Q: What does r²SCAN + Boltzmann transport with a constant mean free path give for HfSiTe in P4/nmm (r2SCAN structure) (remark: this method missed its lab check; without dispersion, so weakly bound layers or chains may lie too far apart; so anisotropic that a polycrystal's value can lie far from the mean)?
A: The ordinary RH (B ∥ a, B → 0, 295 K) is -9.60 ×10⁻¹⁰ m³/C, the low-field ordinary Hall coefficient RH at 295 K for B ∥ c is 0.568 ×10⁻¹⁰ m³/C and the ordinary Hall effect (OHE) coefficient averaged over orientations at 295 K (weak field, negative for electrons) is -6.21 ×10⁻¹⁰ m³/C.

Q: What does LAK + Boltzmann transport with a constant mean free path give for Cu2Cd Laves phase in P63/mmc (structure optimized with r2SCAN) (remark: the same calculation in r2SCAN missed its lab check)?
A: The ordinary RH (B ∥ a, B → 0, 295 K) is -0.656 ×10⁻¹⁰ m³/C, the low-field ordinary Hall coefficient RH at 295 K for B ∥ c is -0.672 ×10⁻¹⁰ m³/C and the ordinary Hall effect (OHE) coefficient averaged over orientations at 295 K (weak field, negative for electrons) is -0.661 ×10⁻¹⁰ m³/C.